Simulation summary

| Crystal | Symmetry | System | Functional | Result | observed |
|---|---|---|---|---|---|
| Au3 I7 Rb4 | R3m, No. 160 | - | DFT-PBE | density 3.05 g/cm³; energy above competing phases 47 meV/atom; cohesive energy 2.39 eV/atom | - |
| CuFeS2 | Fmm2 | - | DFT-r2SCAN | formation energy -0.46 eV/atom | CuFeS2 (chalcopyrite, I-42d): formation enthalpy -186 kJ/mol (298 K) |
| H1 O2 Pd1 | P2_1, No. 4 | - | DFT-HSE06 | calculated band gap 1.07 eV | - |
| cubic rubidium telluride | - | - | DFT-HSE06 | calculated band gap 2.66 eV | Rb2Te (phase not stated): band gap 3.3 eV |
| Ni9 Pt1 Zr2 | P-4m2, No. 115 | - | DFT-r2SCAN | largest atomic moment 0.77 μB; magnetisation 0.23 T; size of the spin polarisation at Fermi level 59 %; lead of parallel spins over the best other order 50 meV per magnetic atom | - |
| Mg1 Mn1 Si1 | P4/nmm, No. 129 | - | r²SCAN+rVV10 | formation energy -0.25 eV/atom | - |
| Lu1 Pt1 Sn1 | F-43m, No. 216 | - | DFT-r2SCAN | density 11.69 g/cm³; cohesive energy 5.54 eV/atom; states at Fermi level 0.82 per eV per atom | - |
| Y2Cu2Tl | Cmmm | - | DFT-r2SCAN | magnetic moment 0.00 μB/atom | - |
| KCuS2 | Cmcm | no spin | DFT-r2SCAN | formation energy -0.67 eV/atom | - |
| ordered TlHg0.5Zn0.5F3 | R-3, No. 148 | - | DFT-HSE06 | calculated band gap 4.55 eV | - |
| CrHF2 | I41/amd | - | r²SCAN+U | largest atomic moment 2.24 μB; magnetisation 0.00 T; lead of parallel spins over the best other order -26.2 meV per magnetic atom | - |
| Eu2PtN2 | I4/mmm | - | DFT-r2SCAN | magnetic moment 2.40 μB/atom | - |
| O11 Sb2 Te2 | C2/c, No. 15 | - | DFT-HSE06 | calculated least direct gap 2.51 eV | - |
| Fe6 Ge4 K1 Li2 | P6/mmm, No. 191 | - | DFT-r2SCAN | density 5.51 g/cm³; cohesive energy 3.47 eV/atom; states at Fermi level 0.252 per eV per atom | - |
| beta-rhenium tetrachloride | P2/c, No. 13 | - | DFT-r2SCAN | largest atomic moment 1.29 μB; magnetisation 0.00 T; lead of parallel spins over the best other order -57 meV per magnetic atom | - |
| F6 Na1 V2 | Pmn2_1, No. 31 | - | r²SCAN+U | formation energy -3.10 eV/atom | - |
| Ni3 P2 Si1 W3 | P-62m, No. 189 | - | DFT-r2SCAN | energy above competing phases 70 meV/atom | - |
| B1 Be1 W1 | P6_3/mmc, No. 194 | - | DFT-PBE | calculated band gap 0.00 eV | - |
| La1 P3 Sr3 | Cc, No. 9 | temperature: 300, doping: 20 | a constant relaxation time in r²SCAN with spin-orbit coupling | Seebeck coefficient with 10²⁰ electrons per cm³ at 300 K from the bands alone -308 μV/K; Seebeck coefficient with 10²⁰ holes per cm³ at 300 K from the bands alone 123 μV/K | - |
| NbPb8Se | P3m1 | - | DFT-r2SCAN | density 10.61 g/cm³; energy above competing phases 50 meV/atom; cohesive energy 3.28 eV/atom; states at Fermi level 0.49 per eV per atom | - |
| Ti3VMo3 | P2/m | no spin | r²SCAN+rVV10 | formation energy -0.05 eV/atom | - |
| Ca1 Co2 Zn3 | P6/mmm, No. 191 | - | DFT-PBE | density 6.18 g/cm³; energy above competing phases 81 meV/atom; cohesive energy 2.64 eV/atom; states at Fermi level 0.53 per eV per atom | - |
| Cs3 K3 Pd2 Pt1 | P-62m, No. 189 | - | DFT-PBE | density 4.28 g/cm³; energy above competing phases 76 meV/atom; cohesive energy 1.93 eV/atom | - |
| B1 Ir1 Zr1 | Pmma, No. 51 | - | DFT-r2SCAN | bulk modulus 250 GPa | - |